Computed values

We ran B3LYP-D4/C-PCM with 12 explicit outer waters on aqueous-phase [Y(SO<sub>4</sub>)(OH)(H<sub>2</sub>O)<sub>6</sub>] (dodecahedral, singlet, ligand bound by 1 sulfuryl O; ligand, in any protonation state: sulfate) and found that its mean bond length from Y to the ligand's sulfuryl O is 2.296 Å, its mean bond length from Y to hydroxide is 2.245 Å, its mean bond length from Y to water is 2.458 Å, its number of hydrogen bonds donated to the outer waters is 7 and its number of hydrogen bonds accepted from the outer waters is 7.